DFT results

We ran r2SCAN meta-GGA on Y3Ni2IrIn3 (P-62m) and found that its maximum ρλ over the transport axes is 17.7 ×10⁻¹⁶ Ω m².

When Chevrel-phase Mo6YbS8 is calculated with r2SCAN meta-GGA, the maximum ρλ over the transport axes is 45.8 ×10⁻¹⁶ Ω m² and the current spin polarization is 14 %.

When NiSrSb (P-6m2) is calculated with r²SCAN+rVV10, the maximum ρλ over the transport axes is 39.3 ×10⁻¹⁶ Ω m².

When Pd2NiMg (P4/mmm) is calculated with r2SCAN meta-GGA, the maximum ρλ over the transport axes is 20.3 ×10⁻¹⁶ Ω m².

When InCo2La (Pmma) is calculated with r2SCAN meta-GGA, the maximum ρλ over the transport axes is 37.7 ×10⁻¹⁶ Ω m².

We ran r2SCAN meta-GGA on Zn8Ni3Y3 (Immm) and found that its maximum ρλ over the transport axes is 25.2 ×10⁻¹⁶ Ω m².

We ran r2SCAN meta-GGA on In2PdSr3 (Pnma) and found that its maximum ρλ over the transport axes is 64.5 ×10⁻¹⁶ Ω m².

When Pt2HoSi (Pnma) is calculated with r2SCAN meta-GGA, the maximum ρλ over the transport axes is 36.2 ×10⁻¹⁶ Ω m².

When Ti4MgS8 (R-3m) is calculated with r2SCAN meta-GGA, the maximum ρλ over the transport axes is 112 ×10⁻¹⁶ Ω m² and the current spin polarization is 18 %.

When Bi4Rh6Ba (P-6m2) is calculated with r2SCAN meta-GGA, the maximum ρλ over the transport axes is 25.3 ×10⁻¹⁶ Ω m².

When Ag13Sb2 (P-1) is calculated with r2SCAN meta-GGA, the maximum ρλ over the transport axes is 21.7 ×10⁻¹⁶ Ω m².

When TaPt (P4/mmm) is calculated with r2SCAN meta-GGA, the maximum ρλ over the transport axes is 9.82 ×10⁻¹⁶ Ω m².

We ran r2SCAN meta-GGA on AgPd2Mg3Y3 (P-62m) and found that its maximum ρλ over the transport axes is 25.6 ×10⁻¹⁶ Ω m².

When Sc6As2TeSe3 (C2/m) is calculated with r2SCAN meta-GGA, the maximum ρλ over the transport axes is 42.1 ×10⁻¹⁶ Ω m².

When FeYGe2 (Pnma) is calculated with r2SCAN meta-GGA, the maximum ρλ over the transport axes is 40.6 ×10⁻¹⁶ Ω m².

When Pt4Ni5Fe4 (I4/m) is calculated with r2SCAN meta-GGA, the maximum ρλ over the transport axes is 17.3 ×10⁻¹⁶ Ω m² and the current spin polarization is 73 %.